Si vacancy near the interface of SiO₂ on the (11̄00) face of 4H-SiC, 1.1 Å into the 4H-SiC from interface 2, at a site bonded to 3 C + 1 O by HISS (remark: one site in one model; includes a wider rearrangement of the stack; its rebonding leaves an atom further out short of a bond; not converged with the cell's size; a broken-symmetry spin state; the same calculation in HSE06 missed its lab check) → transition level above valence band of 4H-SiC (-2/-3) 3.32 eV